Calculations on an O atom (bonded to 2 In and 2 Zn; 3.89 Å from the defect) at an O vacancy holding one H (charge +1; as H on metal; the missing O was bonded to 3 In; nearest metals In at 2.1 Å, In at 2.3 Å, In at 2.5 Å, Zn at 3.4 Å and In at 3.5 Å) in amorphous In-Ga-Zn oxide (In:Ga:Zn = 5:1:6) with LAK on r2SCAN geometries (remark: such values missed their lab check; a learned potential made the glass) yield a ¹⁷O QCC (C_Q) of 6.00 MHz.

Calculations on 2H-WSe2 (P63/mmc) with Tc on 4.17% of the W sites (6.7×10²⁰ cm⁻³) (bulk layered crystal, periodic array of neutral dopants, at the undoped r2SCAN+rVV10 lattice, site symmetry mm2, no spin-orbit coupling) with r2SCAN on r2SCAN+rVV10 geometries (remark: not checked against measurements; another form is close in energy, and other methods may prefer it) yield a theoretical Tc d in-gap level position (majority spin, mean) relative to the valence band maximum of 0.75 eV, a theoretical minimum energy of the spin-majority Tc d level in the band gap, measured from the valence band maximum of 0.62 eV, a theoretical upper band edge of the in-gap Tc d level (majority spin) above the VB edge of 0.82 eV, a percent occupancy of the majority-spin Tc d level in the forbidden gap of 100 % and a localization on Tc of the majority-spin Tc d level in the gap of 30 %.

With RPBE//rev-vdW-DF2, we obtain for the reaction Ru(dmbd)(CO)3* + O* → Ru(CH3C(CH)C(CH2)CH3)(CO)3* + OH* on Ru(10-15) (dmbd: 2,3-dimethylbutadiene) (remark: this method puts whole depositions too far uphill) a Δ_rE for separately adsorbed species of -0.55 eV.

With r2SCAN+rVV10, we obtain for antipolar Pbca Hf0.5Zr0.5O2 co-doped with 3.12% Sc on the cation sublattice and 1.56% F on the anion sublattice (fully relaxed, single Zr16Hf15ScO63F SQS) (remark: not checked against measurements) an energy relative to the polar o-phase (Pca2_1) of -15.5 meV per formula unit.

With DD-PBE0 on HSE06 geometries, we obtain for the Al_{Hf}–F_{O} center in ZrHfO4 (Pc, monoclinic) (polar orthorhombic, layer-by-layer Hf/Zr ordering on (001), defect charge +1, total spin 1/2, O site (nearest neighbors: 2 Hf + 1 Zr, avg. 2.11 Å), defect point group ≈ C1) (remark: a lower, rearranged state exists) a net spin magnetization summed over all Al sites of -0.01 electrons, a net spin magnetization summed over all F sites of 0.00 electrons, a net spin magnetization summed over all Hf sites of -0.01 electrons, a net spin magnetization summed over all O sites of 1.02 electrons and a net spin magnetization summed over all Zr sites of -0.01 electrons.

Calculations on the gas-phase dissociation ScCp2H → ScCp2 + H with PBE0-D3(BJ)//ωB97X-D3(BJ) (remark: not checked against measurements) yield an energy required to break the bond at T = 0 K of 2.72 eV.

With r2SCAN meta-GGA, we obtain for a Ga atom (bonded to 4 O; 3.85 Å from the defect) at an O vacancy with one H 2.2 Å away (charge -1; as H on metal; the missing O was bonded to 4 In; the metals nearest to the vacant site are In at 1.8 Å, In at 2.0 Å, In at 2.4 Å, In at 2.6 Å and In at 3.7 Å) in amorphous indium gallium zinc oxide with an atomic ratio of In:Ga:Zn = 3:1:1 (remark: such values missed their lab check; a learned potential made the glass; it may ionize in a larger cell; metals trap two of the electrons, and in HSE06 such forms are almost never as stable as charge +1) a ⁷¹Ga C_Q of 22.8 MHz and an electric-field-gradient (EFG) asymmetry η of 0.70.

Calculations on polar orthorhombic (Pca21) ZrO2 with Ce on 12.5% of the cation sites ((001) film at 0% biaxial strain, one quasi-random Zr28Ce4O64 cell, uniform polarization reversal with oxygen crossing the cation planes, through Pbcm) with DFT-LDA (remark: not checked against measurements) yield a transition-state energy for polarization switching, relative to the initial polar state of 136.1 meV per formula unit, an energy difference between the reversed and initial states at fixed dopant positions of -0.2 meV per formula unit and a P_s along c (ΔP/2) of 71.8 μC/cm².

With r2SCAN meta-GGA, we obtain for P on O's site in beta-Ga2O3 (C2/m) (on the O site with 3 Ga neighbours at a mean 1.87 Å, net spin 1 μB at charge +2 and 0 μB at charge +1, in a metastable form at charge +2) (remark: one charge is never the lowest (negative U); such values missed their lab check) an effective vibrational energy ħΩ of the charge +2 state along the +2/+1 configuration coordinate of 30 meV, a Franck–Condon energy E_FC in final charge state +1, from the ground-state geometry of initial charge state +2 of 1.01 eV, a Huang-Rhys parameter for charge state +1, from the relaxed geometry of charge state +2 of 25, an effective vibrational energy ħΩ of the charge +1 state along the +2/+1 configuration coordinate of 34 meV and an emission FWHM at 0 K for electron capture in charge state +2 of 0.53 eV.

With RPBE, we obtain for Sn diffusion along the Σ11 symmetric tilt grain boundary of fcc Rh with boundary plane (113) and tilt axis [1-10] (remark: the same calculation in r2SCAN missed its lab check) a Q ∥ [1-10] (incl. any defect formation) of 2.14 eV, a Q ∥ [33-2] (incl. any defect formation) of 2.84 eV, a minimum activation energy over directions, referenced to bulk diffusion of -1.03 eV and an activation energy in the easiest direction minus the bulk value, plus the segregation energy of -1.30 eV.

Calculations on In on Si's site near Si on Co's site in cubic CoSi2 (Fm-3m, cubic) with LAK + defect scattering theory (remark: not checked against measurements) yield a residual resistivity per atomic percent in the dilute limit of 8.56 μΩ cm per at.%.

With CCSD(T) with measured sublimation enthalpies, we obtain for the reaction Ir(CH2CHCH2)(CO)3(g) + 19/2 O3(g) → Ir(s) + 6 CO2(g) + 2 H2(g) + 19/2 O2(g) + 1/2 H2O(g) a ΔH_298K for the reaction of -36.29 eV.

With DD-r2SCAN, we obtain for the La_{Hf}–N_{O} center in ferroelectric orthorhombic HfO2 (ground-state configuration in each charge state) (remark: its two charges lie on unlike sites or axes; not checked against measurements) a transition level ε(0/+1) measured from the VBM of 2.37 eV, a d(E_T − E_V)/dp, +1/0 level of -7 meV/GPa and a pressure coefficient of E_C − ε(+1/0) of 19 meV/GPa.

With r2SCAN meta-GGA, we obtain for dissolved Rh in Ta (Im-3m) (remark: this method missed its lab check on differences between solutes) an equilibrium vacancy-mechanism diffusion activation energy Q, measured from its lowest-energy site of 4.67 eV.

Calculations on an O atom (in a molecule with no bond to the surface; bonded to C and Si; one of 3 alike) of intact adsorbed (3-aminopropyl)triethoxysilane on amorphous SiO2 surface at a coverage of 4.1 Si-CH3 groups per nm² (adsorbed at an areal density of 0.69/nm²) with HSE06 ΔSCF on r2SCAN+rVV10 geometries (remark: not checked against measurements; one small patch, and a learned potential made the glass) yield a core-level O 1s binding-energy shift (relative to O bonded to C and Si in gaseous APTES) of -0.37 eV.

Calculations on the Co_{Ge} defect in diamond-cubic Ge (defect charge -1, spin quantum number S = 1, quasi-C3v symmetry, lattice fixed at experiment) with HSE06 hybrid DFT (remark: sensitive to the k-mesh) yield a net spin magnetization summed over all Co sites of 2.29 electrons and a net spin magnetization summed over all Ge sites of -0.29 electrons.